Calculated properties

At the PBEsol (partly with r2SCAN force constants) + T-matrix level, an interstitial fluorine atom in 4H-carborundum (4H polytype, charge +1) (remark: not checked against measurements; the defect's scattering is probably a little low; a charged defect's resonance can depend on the cell's size; rough, as an atom is too loosely held to be harmonic) shows a lowest resonance frequency of phonon scattering from scattering phase shifts, sharp and broad resonances alike of 2.1 THz.
At the PBEsol (partly with r2SCAN force constants) + T-matrix level, As on Si's site in β-Si3N4 (P63/m) (charge -3, As relaxed off the site, like an interstitial beside a vacancy) (remark: not checked against measurements; the defect's scattering is probably a little low; a charged defect's resonance can depend on the cell's size; this method makes the pure crystal's conductivity far too high) shows a lowest resonance frequency of phonon scattering from scattering phase shifts, sharp and broad resonances alike of 2.7 THz.
At the PBEsol (partly with r2SCAN force constants) + T-matrix level, Na on B's site in cubic BAs (F-43m) (charge -2, Na relaxed off the site, like an interstitial beside a vacancy) (remark: not checked against measurements; from a small supercell, whose images affect the defect strongly; rough, as a distortion around the defect is nearly unstable) shows a lowest resonance frequency of phonon scattering from scattering phase shifts, sharp and broad resonances alike of 2.0 THz.
According to HSE06 (partly with r2SCAN force constants) + T-matrix, a cobalt-on-boron substitution in c-boron nitride (charge -1, 3 unpaired electrons) (remark: not checked against measurements; the defect's scattering is probably a little low; a charged defect's resonance can depend on the cell's size; leaves out scattering by the defect's spin or reorientation) has a lowest resonance frequency of phonon scattering from scattering phase shifts, sharp and broad resonances alike of 7.3 THz.
At the HSE06 (partly with r2SCAN force constants) + T-matrix level, an interstitial iron atom in monoclinic gallia (charge +3, 5 unpaired electrons) (remark: not checked against measurements; the defect's scattering is probably a little low; a charged defect's resonance can depend on the cell's size; leaves out scattering by the defect's spin or reorientation; rough, as a distortion around the defect is nearly unstable) shows a lowest resonance frequency of phonon scattering from scattering phase shifts, sharp and broad resonances alike of 2.0 THz.
At the r2SCAN + T-matrix level, Tl on Si's site in diamond cubic Si (Fd-3m) (charge -1) (remark: not checked against measurements) shows a lowest resonance frequency of phonon scattering from scattering phase shifts, sharp and broad resonances alike of 1.8 THz.
According to PBEsol (partly with r2SCAN force constants) + T-matrix, a germanium-on-phosphorus substitution in zinc-blende boron monophosphide (No. 216) (charge -1) (remark: not checked against measurements) has a lowest resonance frequency of phonon scattering from scattering phase shifts, sharp and broad resonances alike of 5.7 THz.
According to HSE06 (partly with r2SCAN force constants) + T-matrix, P on In's site in wurtzite InN (P63mc) (charge +2) (remark: not checked against measurements; the defect's scattering is probably a little low; a charged defect's resonance can depend on the cell's size) has a lowest resonance frequency of phonon scattering from scattering phase shifts, sharp and broad resonances alike of 3.8 THz.
At the PBEsol (partly with r2SCAN force constants) + T-matrix level, a bromine-on-nitrogen substitution in GaN (gallium(III) nitride) (charge +2) (remark: not checked against measurements; the defect's scattering is probably a little low; a charged defect's resonance can depend on the cell's size) shows a lowest resonance frequency of phonon scattering from scattering phase shifts, sharp and broad resonances alike of 2.7 THz.
According to r2SCAN + T-matrix, Si on Sn's site in rutile SnO2 (P42/mnm) (neutral) (remark: not checked against measurements) has a lowest resonance frequency of phonon scattering from scattering phase shifts, sharp and broad resonances alike of 4.5 THz.
According to r2SCAN + T-matrix, indium on a lattice site in diamond (carbon) (charge -1) (remark: not checked against measurements) has a lowest resonance frequency of phonon scattering from scattering phase shifts, sharp and broad resonances alike of 6.2 THz.
According to PBEsol (partly with r2SCAN force constants) + T-matrix, a vacancy on O's site in ZnInGaO4 (R3m) (ordered model, (3 Ga + 1 Zn)-coordinated O site, charge +2) (remark: not checked against measurements; the defect's scattering is probably a little low; a charged defect's resonance can depend on the cell's size; the change in the bonds probably reaches beyond the atoms calculated; the real, disordered material conducts heat much less well; a lower structure may have been missed; this charge state may not be the stable one) has a lowest resonance frequency of phonon scattering from scattering phase shifts, sharp and broad resonances alike of 2.5 THz.
At the PBEsol (partly with r2SCAN force constants) + T-matrix level, a platinum-on-silicon substitution in zinc-blende Ge$_{0.5}$Si$_{0.5}$ (No. 216) (ordered model, neutral) (remark: not checked against measurements; rough, as its electronic state depends on the k-points; the real, disordered material conducts heat much less well; rough, as an atom is too loosely held to be harmonic; the force constants are rough) shows a lowest resonance frequency of phonon scattering from scattering phase shifts, sharp and broad resonances alike of 0.20 THz.